{"compound": "amorphous indium zinc oxide with an atomic In:Zn ratio of 1:3", "system": "O atom (bonded to 1 In and 3 Zn; 2.87 Å from the defect) at an O vacancy holding one H (charge +1; as H on metal; the missing O was bonded to 4 Zn; nearest metals Zn at 1.9 Å, Zn at 2.0 Å, Zn at 2.1 Å, Zn at 2.7 Å and Zn at 3.4 Å)", "method": "LAK on r²SCAN geometries", "remark": "such values missed their lab check; a learned potential made the glass; the sign means little, as η is near 1", "nuclear quadrupole coupling constant C_Q of ¹⁷O [MHz]": 2.26}
{"compound": "amorphous Ga-Zn oxide (Ga:Zn = 5:1)", "system": "O atom (bonded to 3 Ga and 1 Zn at 1.87 to 2.42 Å), defect-free, quenched sample 6", "method": "r²SCAN with semicore states", "remark": "such values missed their lab check; a learned potential made the glass", "nuclear quadrupole coupling constant C_Q of ¹⁷O [MHz]": 4.76}
{"compound": "amorphous multicomponent oxide with In, Ga and Zn cations in a mole ratio of 1:4:1", "system": "O atom (bonded to 3 Ga; 3.87 Å from the defect) at interstitial H (charge -1; as a hydroxyl; nearest metals Ga at 2.4 Å, Ga at 2.7 Å, In at 2.8 Å, In at 3.0 Å and Ga at 3.1 Å)", "method": "HSE06 on r²SCAN geometries", "remark": "such values missed their lab check; a learned potential made the glass; metals trap two of the electrons, and in HSE06 such forms are almost never as stable as charge +1", "nuclear quadrupole coupling constant C_Q of ¹⁷O [MHz]": 5.12}
{"compound": "amorphous indium gallium oxide with an atomic In:Ga ratio of 1:5", "system": "O atom (bonded to 1 In and 2 Ga; 3.82 Å from the defect) at interstitial H (charge +1; as a hydroxyl; nearest metals Ga at 2.3 Å, Ga at 2.5 Å, In at 2.5 Å, Ga at 2.6 Å and Ga at 3.0 Å)", "method": "HSE06 on r²SCAN geometries", "remark": "such values missed their lab check; a learned potential made the glass", "nuclear quadrupole coupling constant C_Q of ¹⁷O [MHz]": 5.68}